Calculated properties

formula & system & theory & remark & result \\
\hline
anatase TiO2 with 1 Be for Ti and 1 W for Ti in 16 formula units & lowest arrangement found, stress-free, space group P1 & r2SCAN+rVV10 & not checked against measurements & mean distance between titanium and its coordinating neighbours 1.943 Å; Ti effective coordination number 5.9; mean distance between tungsten and its coordinating neighbours 1.877 Å; W effective coordination number 5.3; mean distance between beryllium and its coordinating neighbours 1.567 Å; Be effective coordination number 3 \\
anatase TiO2 with 3 B_Ti + 1 B_i per 12 f.u. & lowest arrangement found, stress-free, space group P1 & r2SCAN+rVV10 & not checked against measurements & mean distance between titanium and its coordinating neighbours 1.916 Å; Ti effective coordination number 5.3; mean distance between boron and its coordinating neighbours 1.391 Å; B effective coordination number 3.2 \\